Simulation summary

splitting of the Si–Si linkage in Si(SiH3)(OH)2-SiH3 (a molecular model of silicon) by the combined action of HF and ethanoic acid in water, associative reaction path, 1 M etchant as a preformed complex, 3 added explicit waters by PBE0-D3(BJ)/SMD//B3LYP-D4 (remark: this method missed its lab check) => Gibbs energy of the reactant complex relative to the separated reactants (25 °C) 11.2 kJ/mol, Gibbs energy of the first transition state relative to the separated reactants (Si-F forms, 25 °C) 45.2 kJ/mol, Gibbs energy of the intermediate relative to the separated reactants (adduct, 25 °C) 37.0 kJ/mol, Gibbs energy of the second transition state relative to the separated reactants (Si-Si breaks and 2 H transfers, 25 °C) 68.0 kJ/mol, Gibbs energy of the product complex relative to the separated reactants (25 °C) -100.3 kJ/mol
aqueous cleavage of the Ge-F bond of [GeF5-F]²⁻ by acid hydrolysis with H3O⁺, microsolvated by 3 additional H2O, c(etchant) = 1 mol/L, dissociative path by r2SCAN-D4/SMD//B3LYP-D4 (remark: this method missed its lab check) => Gibbs energy of the reactant complex relative to the separated reactants (25 °C) -7.9 kJ/mol, Gibbs energy of the first transition state relative to the separated reactants (Ge-F breaks and H transfer, 25 °C) 56.7 kJ/mol, Gibbs energy of the intermediate relative to the separated reactants (with the bond broken and nothing in its place, 25 °C) 54.4 kJ/mol, Gibbs energy of the second transition state relative to the separated reactants (Ge-O forms, 25 °C) 60.1 kJ/mol, Gibbs energy of the product complex relative to the separated reactants (25 °C) 4.8 kJ/mol